DFT results

According to TASK, the (001) surface plane of FePdSb4 (space group P21/c, no. 14) (slab thickness = 12.8 Å) has a work function of 3.96 eV.

At the r²SCAN level, a slab cut parallel to the (101) plane of Ti2Pd (approximately 12 Å thick, with Mg on the outermost Ti sites) shows a work function of 3.32 eV.

At the GGA-PBEsol level, the (11-20) surface plane of UCuGa (space group P63/mmc, no. 194) (slab thickness = 4.6 Å) shows a work function of 3.91 eV.

At the r²SCAN level, the (110) surface plane of Hf3Zn2In (space group P4/mmm, no. 123) (slab thickness = 8.5 Å) shows a work function of 3.96 eV.

At the GGA-PBEsol level, the (110) surface plane of Rh4CoGa5 (space group P4/mmm, no. 123) (slab thickness = 6.3 Å) shows a work function of 4.89 eV.

At the BLYP level, the (110) surface of NiVO4 (space group C2/c) (4.5 Å film) shows a work function of 6.61 eV.

According to r²SCAN, the (10-11) surface plane of SrRu2O6 (space group P-31m, no. 162) (slab thickness = 10.2 Å) has a work function of 5.19 eV.

At the r2SCAN+SOC level, the (001) surface plane of SrLaSi3 (space group Cmcm, no. 63) (slab thickness = 14.1 Å) shows a work function of 2.99 eV.

According to GGA-PBEsol, a (110) film of Ti2TaMo3 (about 9 Å thick) has a work function of 4.62 eV.

At the vdW-DF2 level, the (110) surface of CoPdNi2 (space group P4/mmm) (9.1 Å film) shows a work function of 5.28 eV.

According to TASK, the (100) surface plane of PtNi2Ga (space group I-4m2, no. 119) (slab thickness = 7.5 Å) has a work function of 4.60 eV.

According to HSE, the (010) surface plane of MgMnZn6 (space group Amm2, no. 38) (slab thickness = 8.3 Å) (remark: doubtful) has a work function of 3.84 eV.

According to GGA-PBEsol, the (100) surface plane of W3MoC4 (space group Imm2, no. 44) (slab thickness = 5.8 Å) has a work function of 4.62 eV.

At the HSE level, the (111) surface plane of Ti3Te (space group Pm-3m, no. 221) (slab thickness = 11.8 Å) shows a work function of 3.86 eV.

According to r²SCAN, the (001) surface plane of AuAl (space group P4/nmm, no. 129) (slab thickness = 10.5 Å) (remark: doubtful) has a work function of 4.24 eV.

According to GGA-PBEsol, the (100) surface plane of Nb3Ni5Sb5 (space group C2, no. 5) (slab thickness = 4.6 Å) has a work function of 4.35 eV.

According to HSE, the (110) surface plane of CrCo4 (space group I4/m, no. 87) (slab thickness = 3.9 Å) (remark: doubtful) has a work function of 3.83 eV.

According to r²SCAN, the (10-11) surface plane of Au6Cu7 (space group R-3m, no. 166) (slab thickness = 4.2 Å) has a work function of 4.88 eV.

According to HSE, the (110) surface plane of TaW2Mo8 (space group C2/m, no. 12) (slab thickness = 4.1 Å) has a work function of 4.09 eV.

According to GGA-PBEsol, the (110) surface plane of HfNb2Mo (space group P4/mmm, no. 123) (slab thickness = 6.8 Å) has a work function of 4.56 eV.

At the optB86b-vdW level, the (111) surface plane of VCr (space group Fd-3m, no. 227) (slab thickness = 16.6 Å) shows a work function of 4.24 eV.

According to r²SCAN, the (10-10) surface plane of Ba7Sr4Ca (space group P-3m1, no. 164) (slab thickness = 17.5 Å) has a work function of 2.35 eV.

At the r²SCAN level, the (10-10) surface plane of Y2Pd6Sb3 (space group P-62m, no. 189) (slab thickness = 13.1 Å) (remark: doubtful: the cells may differ in a second way, such as a distortion that only some of them made, so their differences needn't come from the stated change) shows a work function of 3.99 eV.

According to r²SCAN, the (001) surface plane of beta-Mn-type Mo3Al2C (slab thickness = 5.1 Å) has a work function of 4.20 eV.